Task: estimate the HSE06 hybrid DFT result for K2NaCl3 (#164).
Answer: calculated band gap 6.52 eV

Q: What does G0W0 with spin-orbit coupling give for ordered In0.5GaAl0.5O3 (#2)?
A: The calculated band gap is 4.94 eV.

Q: What does r2SCAN meta-GGA give for CoNi2Sn4 (C2/m)?
A: The calculated band gap is 0.00 eV.

Task: estimate the HSE06 hybrid DFT result for Na2SiP2 (#72).
Answer: calculated band gap 1.58 eV

Task: estimate the r2SCAN+U result for CaMn3V4O12 (#12).
Answer: calculated band gap 0.00 eV

Task: estimate the r2SCAN meta-GGA result for B2 magnesium monoxide.
Answer: calculated band gap 3.49 eV
In experiments on MgO (phase not stated), the band gap is 7.8 eV (bulk value, approximate).

Q: What does HSE06 hybrid DFT give for CeHf7O16 (#1)?
A: The calculated band gap is 3.68 eV.

Task: estimate the r2SCAN meta-GGA result for Ba3SiI2 (#70).
Answer: calculated band gap 0.37 eV

Q: What does DD-r2SCANH with spin-orbit coupling give for NaCuO (#139)?
A: The calculated band gap is 3.33 eV.

Task: estimate the G0W0 with spin-orbit coupling result for Sr6HfO8 (#225).
Answer: calculated band gap 5.83 eV

Task: estimate the r2SCAN+U result for wolframite-type manganese(II) molybdate.
Answer: calculated band gap 1.80 eV

Task: estimate the r2SCAN meta-GGA result for HoFeB4 (#55) (remark: 4f levels left out).
Answer: calculated band gap 0.00 eV

Q: What does HSE06 hybrid DFT give for BaBi6V4O20 (#2)?
A: The calculated band gap is 4.30 eV.

Task: estimate the HSE06 hybrid DFT result for Sr2NdRuO6 (#14) (remark: 4f levels left out).
Answer: calculated band gap 2.49 eV

Task: estimate the HSE06 hybrid DFT result for Ag2HgSiSeS3 (#8).
Answer: calculated band gap 1.35 eV

Q: What does HSE06 hybrid DFT give for Na2LiP (#194)?
A: The calculated band gap is 1.58 eV.